Calculated properties

Ag$_{2}$PdSc$_{3}$ (No. 123), V$_{Pd}$ (q = 0), 24-atom cell, μ$_{i}$ = μ$_{i}$(pure element) by PET-MAD-S 1.6 (machine-learned potential) => ΔE$_{f}$ 2.61 eV
SrBiAsO5 (P-1), neutral Sr vacancy, 32-atom cell, from the pure elements by BEEF-vdW (remark: doubtful: it includes the strain energy of another functional's geometry) => ΔE$_{f}$ 10.34 eV
GaPd$_{3}$Pt$_{12}$ (No. 123), V$_{Pd}$ (q = 0) (site 2 of 2), 32-atom cell, μ$_{i}$ = μ$_{i}$(pure element) by PET-MAD-S 1.6 (machine-learned potential) => ΔE$_{f}$ 0.85 eV
Fr2Tl3I5 (C2/m), neutral Tl vacancy (5-fold site), 30-atom cell, from the pure elements by PET-MAD-S 1.6+D3(BJ) (machine-learned potential) => ΔE$_{f}$ 0.14 eV
Al$_{10}$Cu$_{3}$Ru$_{2}$ (No. 2), V$_{Al}$ (q = 0) (site 1 of 5), 30-atom cell, μ$_{i}$ = μ$_{i}$(pure element) by DFT (PBEsol) => ΔE$_{f}$ 2.59 eV
NiPdZn$_{5}$ (No. 123), V$_{Ni}$ (q = 0), 28-atom cell, μ$_{i}$ = μ$_{i}$(pure element) by r2SCAN meta-GGA => ΔE$_{f}$ 0.83 eV
HfIrRhSc (No. 216), Ir$_{Hf}$ (q = 0), 32-atom cell, μ$_{i}$ = μ$_{i}$(pure element) by MS1 (remark: doubtful: it includes the strain energy of another functional's geometry) => ΔE$_{f}$ 2.22 eV
Pb$_{3}$S$_{4}$Sr (No. 65), V$_{Sr}$ (q = 0), 32-atom cell, μ$_{i}$ = μ$_{i}$(pure element) by DFT (PBEsol) => ΔE$_{f}$ 5.96 eV
TaNb14Mo (P4/mmm), neutral Nb vacancy (site 2 of 5), 32-atom cell, from the pure elements by HSE06 hybrid DFT (remark: doubtful: it includes the strain energy of another functional's geometry) => ΔE$_{f}$ 2.59 eV
O$_{2}$Pu (No. 225), Li$_{i}$ (q = 0), O-rich case, periodic cell with 24 atoms by HSE06 hybrid DFT (remark: doubtful: it includes the strain energy of another functional's geometry) => ΔE$_{f}$ -4.39 eV
Cl6LiNa2Sc (R3), neutral Sc-on-Na antisite defect (site 2 of 2), 40-atom supercell, referenced to the pure elements by r2SCAN meta-GGA => ΔE$_{f}$ 1.15 eV
Hf$_{2}$InNTi (No. 123), Ti$_{In}$ (q = 0), 30-atom cell, μ$_{i}$ = μ$_{i}$(pure element) by r2SCAN meta-GGA => ΔE$_{f}$ -0.06 eV
CdIn$_{2}$Se$_{4}$ (No. 121), In$_{Cd}$ (q = 0), 28-atom cell, μ$_{i}$ = μ$_{i}$(pure element) by r²SCAN+rVV10 => ΔE$_{f}$ 0.92 eV
Cu$_{4}$HfZn (No. 216), V$_{Hf}$ (q = 0), 24-atom cell, μ$_{i}$ = μ$_{i}$(pure element) by DFT (PBEsol) => ΔE$_{f}$ 2.77 eV
Ag$_{2}$Ni$_{7}$ (No. 162), Ni$_{Ag}$ (q = 0), Ni-rich case, periodic cell with 27 atoms by DFT (PBEsol) => ΔE$_{f}$ 0.38 eV
Co$_{7}$RuSi$_{8}$ (No. 146), V$_{Si}$ (q = 0) (site 4 of 4), 32-atom cell, μ$_{i}$ = μ$_{i}$(pure element) by PET-OMat-S (machine-learned potential) => ΔE$_{f}$ 2.40 eV
BaVAsO6 (P312), neutral As interstitial, 27-atom cell, from the pure elements by r2SCAN meta-GGA => ΔE$_{f}$ 1.81 eV
Co$_{2}$Ga$_{2}$Sr (No. 139), V$_{Co}$ (q = 0), 25-atom cell, μ$_{i}$ = μ$_{i}$(pure element) by r2SCAN meta-GGA => ΔE$_{f}$ 0.16 eV
Cu$_{2}$O$_{4}$Sc (No. 88), H$_{i}$ (q = 0), 28-atom cell, μ$_{i}$ = μ$_{i}$(pure element) by BEEF-vdW (remark: doubtful: it includes the strain energy of another functional's geometry) => ΔE$_{f}$ 0.20 eV
BaCuK$_{2}$N$_{6}$O$_{12}$ (No. 69), V$_{N}$ (q = 0) (site 2 of 3), 44-atom cell, μ$_{i}$ = μ$_{i}$(pure element) by MACE-MPA-0 (machine-learned potential) => ΔE$_{f}$ 0.99 eV
ordered Ta$_{1.5}$Nb$_{0.5}$Mo (No. 123), Nb$_{Ta}$ (q = 0) (14-fold site), 24-atom cell, μ$_{i}$ = μ$_{i}$(pure element) by r2SCAN meta-GGA => ΔE$_{f}$ 0.05 eV
Cu$_{7}$LaO$_{12}$ (No. 204), V$_{Cu}$ (q = 0) (6-fold site), 40-atom cell, μ$_{i}$ = μ$_{i}$(pure element) by DFT (PBEsol) => ΔE$_{f}$ 3.67 eV
Zn6S3Se2Te (P3m1), neutral O interstitial, 36-atom cell, from the pure elements by DFT (PBEsol) => ΔE$_{f}$ -0.23 eV
SrAuAs (P-6m2), neutral As-on-Au antisite, 24-atom cell, from the pure elements by MACE-MPA-0 (machine-learned potential) => ΔE$_{f}$ 0.92 eV
Cl$_{3}$SnTl (No. 148), V$_{Tl}$ (q = 0), 30-atom cell, μ$_{i}$ = μ$_{i}$(pure element) by MS-PBEl (remark: doubtful: it includes the strain energy of another functional's geometry) => ΔE$_{f}$ 1.69 eV
YAgW2O8 (C2/m), neutral W vacancy (4-fold site), 24-atom cell, from the pure elements by r2SCAN meta-GGA => ΔE$_{f}$ 16.69 eV
Ba2InGa3Ge4 (P-4m2), neutral Ge vacancy (site 3 of 3), 30-atom cell, from the pure elements by PET-MAD-S 1.6 (machine-learned potential) => ΔE$_{f}$ 0.79 eV
Ga8P5Sb3 (Pm), neutral P-on-Ga antisite (site 7 of 8), 32-atom cell, from the pure elements by r2SCAN meta-GGA => ΔE$_{f}$ 1.86 eV
PtSSe$_{2}$Y$_{4}$ (No. 10), V$_{S}$ (q = 0), 32-atom cell, μ$_{i}$ = μ$_{i}$(pure element) by r2SCAN meta-GGA => ΔE$_{f}$ 5.01 eV
Br$_{4}$Cl$_{2}$NiRb$_{2}$ (No. 139), Ni$_{i}$ (q = 0), 36-atom cell, μ$_{i}$ = μ$_{i}$(pure element) by SOGGA (remark: doubtful: it includes the strain energy of another functional's geometry) => ΔE$_{f}$ -0.47 eV
Al$_{2}$As$_{7}$GaIn$_{4}$ (No. 160), As$_{In}$ (q = 0) (site 2 of 4), 42-atom cell, μ$_{i}$ = μ$_{i}$(pure element) by r²SCAN+D4 (remark: doubtful: it includes the strain energy of another functional's geometry) => ΔE$_{f}$ 2.03 eV
AlLa$_{2}$Pt$_{4}$Zn$_{3}$ (No. 115), Zn$_{La}$ (q = 0), 30-atom cell, μ$_{i}$ = μ$_{i}$(pure element) by DFT (PBEsol) => ΔE$_{f}$ 3.05 eV